Computed values

When tetragonal MgCd4Se5(100) [I-4] (19.1 Å thick film) is calculated with HISS, the ionization energy is 6.44 eV.
When rhombohedral CuAlF6(11-20) [R-3] (9.7 Å thick film) is calculated with GGA-PBEsol, the ionization energy is 9.62 eV.
We ran HISS on the (100) surface of Li5CuO4 [P-1] (13.2 Å film) and found that its ionization energy is 5.99 eV.
We ran r²SCAN on orthorhombic Ag2SnTe3(010) [Fdd2] (13.5 Å thick film) and found that its ionization energy is 5.17 eV.
When the (010) surface of Li3TaO4 [C2/m] (6.1 Å film) is calculated with r²SCAN, the ionization energy is 7.07 eV.
When rhombohedral CsLaSTe(11-20) [R3m] (6.7 Å thick film) is calculated with HISS, the ionization energy is 4.48 eV.
When rhombohedral InGa3AsSb3(11-20) [R3m] (8.6 Å thick film) is calculated with HSE, the ionization energy is 5.02 eV.
We ran HSE on trigonal ScBN2(11-20) [P3m1] (6.1 Å thick film) and found that its ionization energy is 3.21 eV.
When trigonal GaB3N3P(11-20) [P3m1] (7.2 Å thick film) is calculated with r²SCAN+rVV10, the ionization energy is 4.79 eV.
When tetragonal SrZn2As2(100) [I4/mmm] (8.0 Å thick film) is calculated with r²SCAN, the ionization energy is 3.95 eV.
When the (001) surface of CsAuSe2S [C2/c] (7.0 Å film) is calculated with r²SCAN+D3(BJ)+SOC, the ionization energy is 5.00 eV.
We ran HISS on the (010) surface of Cs2SrZn2S4 [C2/m] (8.1 Å film) and found that its ionization energy is 5.10 eV.